Simulation summary

crystal & space group & theory & remark & result \\
\hline
hexagonal Al$_{2}$RuTi & #187 & DFT-LDA & - & C$_{13}$ 105.8 GPa; C$_{33}$ 299.5 GPa; C$_{44}$ 111.0 GPa; Poisson's ratio from the Hill-averaged bulk and shear moduli 0.265; longitudinal sound speed in the polycrystalline material 6.852 km s⁻¹; S-wave velocity of the polycrystalline material 3.877 km s⁻¹ \\
tetragonal ordered AuBr$_{0.5}$I$_{0.5}$ & #101 & HSE06+D3(BJ) & doubtful: it relaxed to a cell whose proportions differ from the given one's by over 8% & C$_{13}$ 17.38 GPa; C$_{33}$ 28.08 GPa; C$_{44}$ 8.14 GPa; Poisson's ratio from the Hill-averaged bulk and shear moduli 0.350 \\
tetragonal MnLaBaO$_{4}$ & #107 & GGA-PBEsol & - & C$_{13}$ 103.0 GPa; C$_{33}$ 147.2 GPa; C$_{44}$ 61.64 GPa; maximum spin magnetic moment on a single atom 3.258 μ_B; Poisson's ratio from the Hill-averaged bulk and shear moduli 0.310; longitudinal sound speed in the polycrystalline material 5.454 km s⁻¹ \\
tetragonal Cu$_{2}$TiSb & #123 & HISS & - & C$_{13}$ 75.72 GPa; C$_{33}$ 183.1 GPa; C$_{44}$ 66.65 GPa; Poisson's ratio from the Hill-averaged bulk and shear moduli 0.283; longitudinal sound speed in the polycrystalline material 5.131 km s⁻¹; S-wave velocity of the polycrystalline material 2.822 km s⁻¹ \\
rhombohedral ordered In$_{0.5}$Al$_{0.5}$P$_{0.75}$Sb$_{0.25}$ & #160 & GGA-PBEsol & - & C$_{13}$ 36.85 GPa; C$_{33}$ 128.3 GPa; C$_{44}$ 28.55 GPa; Poisson's ratio from the Hill-averaged bulk and shear moduli 0.285; Vickers hardness (empirical model) 5.029 GPa; longitudinal sound speed in the polycrystalline material 5.166 km s⁻¹ \\
tetragonal LuCaS$_{2}$ & #123 & GGA-PBEsol & - & C$_{13}$ 20.01 GPa; C$_{33}$ 218.5 GPa; C$_{44}$ 40.62 GPa; direction-averaged Drude plasma frequency 5.238 eV; in-plane Drude plasma frequency 5.306 eV; Drude ħω_p (c-axis component) 5.098 eV \\
tetragonal ordered LiAl$_{0.5}$In$_{0.5}$Se$_{2}$ & #82 & HSE & - & C$_{13}$ 31.73 GPa; C$_{33}$ 53.18 GPa; C$_{44}$ 26.07 GPa; Poisson's ratio from the Hill-averaged bulk and shear moduli 0.294; longitudinal sound speed in the polycrystalline material 3.893 km s⁻¹; S-wave velocity of the polycrystalline material 2.102 km s⁻¹ \\
MoAgPt & I4mm & GGA-PBEsol & - & C$_{13}$ 158.6 GPa; C$_{33}$ 287.6 GPa; C$_{44}$ 100.8 GPa; direction-averaged Drude plasma frequency 5.573 eV; in-plane Drude plasma frequency 5.992 eV; directionally averaged resistivity–mean free path product 9.840 10⁻¹⁶ Ω m² \\
tetragonal Al$_{3}$CuP$_{2}$Se$_{2}$ & #115 & GGA-PBEsol & - & C$_{13}$ 63.82 GPa; C$_{33}$ 109.9 GPa; C$_{44}$ 45.79 GPa; Poisson's ratio from the Hill-averaged bulk and shear moduli 0.306; longitudinal sound speed in the polycrystalline material 5.938 km s⁻¹; S-wave velocity of the polycrystalline material 3.139 km s⁻¹ \\
tetragonal Cu$_{2}$Mo & #139 & vdW-DF-C09 & - & C$_{13}$ 181.6 GPa; C$_{33}$ 235.4 GPa; C$_{44}$ 132.1 GPa; Poisson's ratio from the Hill-averaged bulk and shear moduli 0.340; longitudinal sound speed in the polycrystalline material 5.620 km s⁻¹; S-wave velocity of the polycrystalline material 2.769 km s⁻¹ \\
trigonal ordered Cs$_{0.5}$K$_{0.5}$RbTe & #164 & r²SCAN & - & C$_{13}$ 5.72 GPa; C$_{33}$ 16.06 GPa; C$_{44}$ 8.18 GPa; Poisson's ratio from the Hill-averaged bulk and shear moduli 0.317; longitudinal sound speed in the polycrystalline material 2.352 km s⁻¹; S-wave velocity of the polycrystalline material 1.218 km s⁻¹ \\
tetragonal Ca$_{2}$Ba$_{2}$As$_{2}$O & #139 & GGA-PBEsol & - & C$_{13}$ 22.18 GPa; C$_{33}$ 86.35 GPa; C$_{44}$ 23.16 GPa; Poisson's ratio from the Hill-averaged bulk and shear moduli 0.229; longitudinal sound speed in the polycrystalline material 4.442 km s⁻¹; S-wave velocity of the polycrystalline material 2.632 km s⁻¹ \\
Ca4P2ClI & R-3m & GGA-PBEsol & - & C$_{13}$ 21.13 GPa; C$_{33}$ 55.71 GPa; C$_{44}$ 20.75 GPa; Poisson's ratio from the Hill-averaged bulk and shear moduli 0.245; longitudinal sound speed in the polycrystalline material 4.773 km s⁻¹; S-wave velocity of the polycrystalline material 2.772 km s⁻¹ \\
MgAl2Te4 & R-3m & PBEsol+D3 & - & C$_{13}$ 13.10 GPa; C$_{33}$ 45.93 GPa; C$_{44}$ 9.01 GPa; Poisson's ratio from the Hill-averaged bulk and shear moduli 0.308 \\
trigonal Ca$_{2}$SrTe$_{3}$ & #164 & GAM & - & C$_{13}$ 19.66 GPa; C$_{33}$ 55.14 GPa; C$_{44}$ 22.55 GPa; Poisson's ratio from the Hill-averaged bulk and shear moduli 0.235; longitudinal sound speed in the polycrystalline material 3.721 km s⁻¹; S-wave velocity of the polycrystalline material 2.190 km s⁻¹ \\
rhombohedral GaNi$_{2}$Y & #166 & GGA-PBEsol & - & C$_{13}$ 60.41 GPa; C$_{33}$ 121.8 GPa; C$_{44}$ 32.66 GPa; direction-averaged Drude plasma frequency 5.609 eV; in-plane Drude plasma frequency 6.283 eV; Drude ħω_p (c-axis component) 3.926 eV \\